Simulation summary

a SnS-type PbGeSSe monolayer with Ge and Se on top and Pb and S on the bottom (uniform polarization reversal at fixed lattice) was studied in DFT (r2SCAN) (remark: not checked against measurements), where its ferroelectric switching barrier equals 122.19 meV per 4-atom cell.